With M05-2X, we obtain for MoF6 (space group Pnma) a calculated electronic band gap of 9.64 eV. Calculations on MnCo8 (space group I4/mmm) with PBEsol+DMFT yield a calculated electronic band gap of 0.00 eV.